DFT results

Calculations on Ca3Ni7B2 in R-3m with r2SCAN yield a boron electric field gradient (Vzz) of -0.39 ×10²¹ V/m², a B quadrupolar asymmetry parameter ηQ of 0.00, a B NQCC (absolute value) of 0.386 MHz and a highest-frequency B NQR line of 0.193 MHz.
With r2SCAN, we obtain for AlMgLa3SrO8 in Amm2, orthorhombic a strontium electric field gradient (Vzz) of -4.32 ×10²¹ V/m², a Sr quadrupolar asymmetry parameter ηQ of 0.18, a Sr NQCC (absolute value) of 31.8 MHz, a highest-frequency Sr NQR line of 5.29 MHz, a magnesium electric field gradient (Vzz) of 2.32 ×10²¹ V/m² and a Mg quadrupolar asymmetry parameter ηQ of 0.03.
With r2SCAN, we obtain for Ga3Ni4Y2 in Cmce, orthorhombic an yttrium electric field gradient (Vzz) of 4.11 ×10²¹ V/m² and an Y quadrupolar asymmetry parameter ηQ of 0.38.
With r2SCAN, we obtain for AuAcSbH in P3m1, trigonal a hydrogen electric field gradient (Vzz) of 0.36 ×10²¹ V/m², a H quadrupolar asymmetry parameter ηQ of 0.00, a H NQCC (absolute value) of 0.025 MHz and a highest-frequency H NQR line of 0.019 MHz.
With r2SCAN+U, we obtain for V2MnSbO8 in Cmmm, orthorhombic a manganese electric field gradient (Vzz) of 4.83 ×10²¹ V/m², a Mn quadrupolar asymmetry parameter ηQ of 0.07, a Mn NQCC (absolute value) of 38.6 MHz, a highest-frequency Mn NQR line of 11.6 MHz, a vanadium electric field gradient (Vzz) of 4.82 ×10²¹ V/m² and a V quadrupolar asymmetry parameter ηQ of 0.83.
Calculations on FrCdCmSe3 in Cmcm, orthorhombic with r2SCAN+rVV10 yield a francium electric field gradient (Vzz) of 12.5 ×10²¹ V/m², a Fr quadrupolar asymmetry parameter ηQ of 0.09, a cadmium electric field gradient (Vzz) of -7.35 ×10²¹ V/m² and a Cd quadrupolar asymmetry parameter ηQ of 0.02.
Calculations on Sr2Au3Ga4Ge in P-4m2 with r2SCAN yield a strontium electric field gradient (Vzz) of 2.33 ×10²¹ V/m², a Sr quadrupolar asymmetry parameter ηQ of 0.83, a Sr NQCC (absolute value) of 17.2 MHz, a highest-frequency Sr NQR line of 2.70 MHz, a germanium electric field gradient (Vzz) of -11.8 ×10²¹ V/m² and a Ge quadrupolar asymmetry parameter ηQ of 0.00.
With r2SCAN+rVV10, we obtain for InLi2RbBr6 in R-3, rhombohedral a bromine electric field gradient (Vzz) of 21.7 ×10²¹ V/m², a Br quadrupolar asymmetry parameter ηQ of 0.06, a Br NQCC (absolute value) of 162 MHz and a highest-frequency Br NQR line of 81.0 MHz.
Calculations on NaCd6F12 in R-3 with r2SCAN yield a sodium electric field gradient (Vzz) of 1.30 ×10²¹ V/m², a Na quadrupolar asymmetry parameter ηQ of 0.00, a Na NQCC (absolute value) of 3.26 MHz, a highest-frequency Na NQR line of 1.63 MHz, a cadmium electric field gradient (Vzz) of 2.44 ×10²¹ V/m² and a Cd quadrupolar asymmetry parameter ηQ of 0.72.
Calculations on KCdUTe3 in P21/m with r2SCAN+rVV10 yield a potassium electric field gradient (Vzz) of 0.96 ×10²¹ V/m², a K quadrupolar asymmetry parameter ηQ of 0.07, a K NQCC (absolute value) of 1.41 MHz, a highest-frequency K NQR line of 0.703 MHz, a cadmium electric field gradient (Vzz) of -3.62 ×10²¹ V/m² and a Cd quadrupolar asymmetry parameter ηQ of 0.50.
Calculations on SnPd2SrSb in P4/nmm, tetragonal with r2SCAN yield an antimony electric field gradient (Vzz) of 4.27 ×10²¹ V/m², a Sb quadrupolar asymmetry parameter ηQ of 0.00, a Sb NQCC (absolute value) of 56.0 MHz and a highest-frequency Sb NQR line of 16.8 MHz.
Calculations on Ag5La4Ba in P4/mmm, tetragonal with r2SCAN yield a barium electric field gradient (Vzz) of -7.58 ×10²¹ V/m², a Ba quadrupolar asymmetry parameter ηQ of 0.00, a Ba NQCC (absolute value) of 43.2 MHz and a highest-frequency Ba NQR line of 21.6 MHz.
Calculations on Fe6NiGe6 in Immm with r2SCAN yield a nickel electric field gradient (Vzz) of 0.94 ×10²¹ V/m², a Ni quadrupolar asymmetry parameter ηQ of 0.34, a Ni NQCC (absolute value) of 3.67 MHz and a highest-frequency Ni NQR line of 1.87 MHz.
With r2SCAN+rVV10, we obtain for SnIn2Na2Se6 in C2/m, monoclinic a sodium electric field gradient (Vzz) of -0.25 ×10²¹ V/m², a Na quadrupolar asymmetry parameter ηQ of 0.22, a Na NQCC (absolute value) of 0.626 MHz, a highest-frequency Na NQR line of 0.315 MHz, an indium electric field gradient (Vzz) of 1.69 ×10²¹ V/m² and an In quadrupolar asymmetry parameter ηQ of 0.01.
Calculations on CrWNb2 in P4/mmm, tetragonal with r2SCAN yield a niobium electric field gradient (Vzz) of -2.70 ×10²¹ V/m², a Nb quadrupolar asymmetry parameter ηQ of 0.77, a Nb NQCC (absolute value) of 20.9 MHz, a highest-frequency Nb NQR line of 3.30 MHz, a tungsten electric field gradient (Vzz) of -5.57 ×10²¹ V/m² and a W quadrupolar asymmetry parameter ηQ of 0.00.
Calculations on V2Co9Pd in P4/mmm with r2SCAN yield a vanadium electric field gradient (Vzz) of -0.16 ×10²¹ V/m², a V quadrupolar asymmetry parameter ηQ of 0.00, a V NQCC (absolute value) of 0.197 MHz and a highest-frequency V NQR line of 0.042 MHz.
With r2SCAN+U, we obtain for PuCoO4 in Cmmm, orthorhombic a cobalt electric field gradient (Vzz) of 8.96 ×10²¹ V/m², a Co quadrupolar asymmetry parameter ηQ of 0.52, a Co NQCC (absolute value) of 91.0 MHz and a highest-frequency Co NQR line of 19.0 MHz.
With r2SCAN, we obtain for Mg2ScHf3N6 in C2/m a magnesium electric field gradient (Vzz) of -0.02 ×10²¹ V/m², a scandium electric field gradient (Vzz) of 0.23 ×10²¹ V/m², a Sc quadrupolar asymmetry parameter ηQ of 0.17, a Sc NQCC (absolute value) of 1.23 MHz and a highest-frequency Sc NQR line of 0.263 MHz.
With r2SCAN, we obtain for Mn2La2C2N in C2/m, monoclinic a lanthanum electric field gradient (Vzz) of 11.3 ×10²¹ V/m², a La quadrupolar asymmetry parameter ηQ of 0.77, a La NQCC (absolute value) of 56.2 MHz, a highest-frequency La NQR line of 11.3 MHz, a manganese electric field gradient (Vzz) of -2.98 ×10²¹ V/m² and a Mn quadrupolar asymmetry parameter ηQ of 0.11.
With r2SCAN, we obtain for ZnPd6Ni in P4/mmm, tetragonal a nickel electric field gradient (Vzz) of 7.57 ×10²¹ V/m², a Ni quadrupolar asymmetry parameter ηQ of 0.00, a Ni NQCC (absolute value) of 29.6 MHz, a highest-frequency Ni NQR line of 14.8 MHz and a zinc electric field gradient (Vzz) of 0.02 ×10²¹ V/m².
Calculations on FeCoLaSrO6 in Cm, monoclinic with r2SCAN+U yield a strontium electric field gradient (Vzz) of -1.69 ×10²¹ V/m², a Sr quadrupolar asymmetry parameter ηQ of 0.84, a Sr NQCC (absolute value) of 12.5 MHz, a highest-frequency Sr NQR line of 1.95 MHz, a lanthanum electric field gradient (Vzz) of -3.68 ×10²¹ V/m² and a La quadrupolar asymmetry parameter ηQ of 0.89.
Calculations on SnAs2O7 in P21/c, monoclinic with r2SCAN yield a tin electric field gradient (Vzz) of 2.05 ×10²¹ V/m² and a Sn quadrupolar asymmetry parameter ηQ of 0.31.
With r2SCAN+rVV10, we obtain for LiTl2ScBr6 in P21/c a scandium electric field gradient (Vzz) of -0.165 ×10²¹ V/m², a Sc quadrupolar asymmetry parameter ηQ of 0.80, a Sc NQCC (absolute value) of 0.878 MHz and a highest-frequency Sc NQR line of 0.175 MHz.
With r2SCAN, we obtain for ScCoIrB2 in I-4m2 a scandium electric field gradient (Vzz) of -5.38 ×10²¹ V/m², a Sc quadrupolar asymmetry parameter ηQ of 0.00, a Sc NQCC (absolute value) of 28.6 MHz, a highest-frequency Sc NQR line of 6.14 MHz, a cobalt electric field gradient (Vzz) of 2.53 ×10²¹ V/m² and a Co quadrupolar asymmetry parameter ηQ of 0.00.